formula, space group, case, method, remark, mean density of states in a window of roughly ±0.2 eV centred on EF [states/eV per atom]
LaAuCuGa2, P4/nmm, "(110) surface, 8.7 Å film", optB88-vdW, doubtful, 0.536
La5RuSn2(010) surface, "Pbam, #55", slab thickness = 18.7 Å, HSE06, -, 0.761
AgSn5(010) surface, "Cmmm, #65", slab thickness = 22.0 Å, r2SCAN, doubtful, 0.424
V6Mo(100) surface, "C2/m, #12", slab thickness = 8.9 Å, r²SCAN+SOC, -, 1.314